Hf2Ta3C5 in I4/mmm was studied in PBE, where its electronic DOS in a window of about ±0.2 eV centered on the Fermi energy equals 0.285 states/eV per atom.
An atomically thin sheet of Al1 Bi2 In3 Sb2 in #42 (1 ML) was studied in PBE+D3(BJ), where its electronic DOS in a window of about ±0.2 eV centered on the Fermi energy equals 0.368 states/eV per atom.
the (010) titanium monosilicide surface in #65 (film 12.3 angstroms in thickness) was studied in PBE, where its electronic DOS in a window of about ±0.2 eV centered on the Fermi energy equals 0.693 states/eV per atom.
Within r²SCAN, the (10-10) face of lithium-intercalated graphite (LiC$_6$) (film 7.5 angstroms in thickness) is found to have an electronic DOS in a window of about ±0.2 eV centered on the Fermi energy of 0.284 states/eV per atom.
A sheet of 1T-TiTe2 in P-3m1 (2 layers) was studied in rev-vdW-DF2, where its electronic DOS in a window of about ±0.2 eV centered on the Fermi energy equals 0.467 states/eV per atom.
The (11-20) surface of MoRu in P-6m2 (12.3 Å film) was studied in revPBE, where its electronic DOS in a window of about ±0.2 eV centered on the Fermi energy equals 0.899 states/eV per atom.
the (001) Al2 Ti1 surface in #141 (film 12.1 angstroms in thickness) was studied in PBE, where its electronic DOS in a window of about ±0.2 eV centered on the Fermi energy equals 0.471 states/eV per atom.
the (110) Heusler LiPd$_2$Ge surface in #225 (film 6.4 angstroms in thickness) was studied in PBE, where its electronic DOS in a window of about ±0.2 eV centered on the Fermi energy equals 0.442 states/eV per atom.